L12 MnPt3 (Pm-3m) | revPBE | D(E) averaged from about 0.2 eV below to about 0.2 eV above E$_{F}$ 0.827 states/eV per atom | mean Fermi speed 4.094 10⁵ m/s | spin polarization around the Fermi energy 17.55 % | VRH shear modulus G 80.12 GPa | E$_{Hill}$ 211.4 GPa | C$_{11}$ 268.0 GPa
Co2AgCu2 (R-3m), +1.2% biaxial strain in the (0001) plane | PW91 | D(E) averaged from about 0.2 eV below to about 0.2 eV above E$_{F}$ 0.571 states/eV per atom | spin polarization around the Fermi energy -47.89 % | largest on-site spin moment 1.700 μ_B
bcc K | TPSS | D(E) averaged from about 0.2 eV below to about 0.2 eV above E$_{F}$ 0.783 states/eV per atom | mean Fermi speed 8.016 10⁵ m/s
MnZn (Pm-3m) | r²SCAN (remark: not the ground state) | D(E) averaged from about 0.2 eV below to about 0.2 eV above E$_{F}$ 0.493 states/eV per atom | mean Fermi speed 6.313 10⁵ m/s | spin polarization around the Fermi energy -41.19 % | largest on-site spin moment 3.801 μ_B; vs experiment: Mn0.50Zn0.50 (alloy, β1, CsCl type, Pm-3m): ordered moment 3.4 μB (for Mn, canted, total Mn moment, neutron diffraction)
ordered CdS$_{0.5}$Se$_{0.25}$Te$_{0.25}$ (Pm, monoclinic) | revTPSS | D(E) averaged from about 0.2 eV below to about 0.2 eV above E$_{F}$ 0.102 states/eV per atom
In5Sn (R32) | r²SCAN+rVV10+SOC (remark: doubtful: the k-mesh, or the interpolation on it, may be too coarse) | D(E) averaged from about 0.2 eV below to about 0.2 eV above E$_{F}$ 0.476 states/eV per atom
InCoNi (P6$_{3}$/mmc, hexagonal) | GGA-PBEsol | D(E) averaged from about 0.2 eV below to about 0.2 eV above E$_{F}$ 1.146 states/eV per atom | spin polarization around the Fermi energy -35.40 % | largest on-site spin moment 0.441 μ_B
NbN (Fm-3m), at 8 GPa | GGA-PBE | D(E) averaged from about 0.2 eV below to about 0.2 eV above E$_{F}$ 0.445 states/eV per atom | mean Fermi speed 8.633 10⁵ m/s